First-principles data

* Y₄Ga₂O₉ (P2₁/c): DFT-r2SCAN mean Bader basin volume V_Bader of Y 12.7 Å^3, mean Bader basin volume V_Bader of Ga 9.5 Å^3, mean Bader basin volume V_Bader of O 15.4 Å^3
* Ag₆SeS₂ (C2/m): DFT-r2SCAN ΔE(VB1–VB2) 0.14 eV
* MgIn2VO6 (P1): r2SCAN+U C24 16.7 GPa, C25 0.1 GPa, C26 3.1 GPa, C34 5.8 GPa, C35 6.3 GPa, C36 0.9 GPa
* SrLa₂Sn₂ (P4/mbm): DFT-r2SCAN Vzz(Sr) 14.0 ×10²¹ V/m², strontium electric field gradient (EFG) asymmetry parameter 0.00, Sr NQCC (absolute value) 103 MHz, highest ν_NQR(Sr) 17.2 MHz, Vzz(La) -13.2 ×10²¹ V/m², lanthanum electric field gradient (EFG) asymmetry parameter 0.55
* La₂Co₂Ge₂C (C2/m): DFT-HSE06 magnitude of the largest Co magnetic moment within atomic spheres 1.54 Bohr magnetons
* CaIn2Se4 (I422): r2SCAN+rVV10 shifted to the HSE06 gap RI at 589 nm (polarization ⊥ c) 2.78, c-axis refractive index at 589 nm 3.11
* FeNi₅ (Cmmm): DFT-r2SCAN volume per atom 11 Å3/atom
* HfTcRhSn (F4̄3m): DFT-r2SCAN volume per atom 17 Å3/atom
* La₂Pt₄ZnAl₃ (P4̄m2): DFT-r2SCAN electronic DOS at the Fermi energy 0.74 per eV per atom
* Sc₂TaGe₂ (P4/mbm): DFT-r2SCAN volume per atom 19 Å3/atom
* C3H7ClFN (P21/c): r2SCAN+rVV10 shifted to the HSE06 gap direct absorption onset at α = 1 μm⁻¹ 6.97 eV, theoretical absorption onset relative to the band gap 0.03 eV, direct absorption onset at α = 10 μm⁻¹ 7.20 eV, optical absorption coefficient for vertical transitions at a wavelength of 589 nm 0.00 per μm, photovoltaic efficiency limit of a 0.5 μm film from direct optical transitions 0.0 %
* CrB-type ZrAl (Cmcm): DFT-r2SCAN imaginary part of the interband dielectric function at 0.5 eV 22, imaginary part of the interband dielectric function at 0.75 eV 26, imaginary part of the interband dielectric function at 1 eV 21, imaginary part of the interband dielectric function at 1.25 eV 18, imaginary part of the interband dielectric function at 1.5 eV 18, imaginary part of the interband dielectric function at 2 eV 15
* SrCdIn₂Cl₆ (P4mm): r2SCAN+rVV10 ΔE(VB1–VB2) 0.00 eV
* NaDyNiWO₆ (P2₁): r2SCAN+U valence-band separation Ev1 − Ev2 within the VBM spin channel 0.00 eV
* LaYMo₂O₈ (I4̄): r2SCAN+U CBM effective mass 7.00 m_e
* Cu₂MnGaSe₄ (I4̄): DFT-r2SCAN (remark: metallic, and in good metals electrons carry most of the heat) ratio of bulk to shear moduli (K/G) 3.25, longitudinal elastic wave velocity (vl) 4.15 km/s, shear-wave speed cs 1.94 km/s, Debye-averaged speed of sound 2.18 km/s, characteristic Debye temperature Θ 232 K, theoretical minimum κL 0.57 W/m·K
* CeNi₅Si₂ (Immm): DFT-r2SCAN mean Bader basin volume V_Bader of Ce 18.6 Å^3, mean Bader basin volume V_Bader of Ni 13.0 Å^3, mean Bader basin volume V_Bader of Si 12.2 Å^3
* Ga₃Sn₄ (C2/m): DFT-r2SCAN hyperbolic spectral bandwidth Δ(ħω) 0.00 eV, mean imaginary dielectric constant ε₂ due to interband transitions at wavelengths of 800 to 2500 nm 57
* Y₄Au₃In (P4/mmm): DFT-r2SCAN imaginary part of the interband dielectric function at 3 eV 9.5, imaginary part of the interband dielectric function at 5 eV 6.2
* AcScWO₆ (P3̄1c): DFT-r2SCAN Vzz(W) -0.024 ×10²¹ V/m², tungsten electric field gradient (EFG) asymmetry parameter 0.00, Vzz(O) 1.28 ×10²¹ V/m², oxygen electric field gradient (EFG) asymmetry parameter 0.92, O NQCC (absolute value) 0.791 MHz, highest ν_NQR(O) 0.212 MHz
* Au₃Ga (Cmcm): DFT-HSE06 theoretical energy band gap 0.0 eV
* RbLiCuBr4 (P-1): r2SCAN+rVV10 shifted to the HSE06 gap refractive index in the long-wavelength limit 1.88, high-frequency dielectric constant ε∞ 3.54, refractive index n (λ = 589 nm) 2.34, birefringence Δn at long wavelengths 0.129, birefringence at a wavelength of 589 nm 0.331, direct absorption onset at α = 1 μm⁻¹ 2.11 eV
* KPuF₆ (P3̄1c): r2SCAN+U mean Bader basin volume V_Bader of K 20.0 Å^3, mean Bader basin volume V_Bader of Pu 14.7 Å^3, mean Bader basin volume V_Bader of F 17.9 Å^3
* Co2Sb3Te (Pm): DFT-r2SCAN mean Bader charge on cobalt atoms -0.15 e, mean Bader charge on antimony atoms 0.16 e, mean Bader charge on tellurium atoms -0.16 e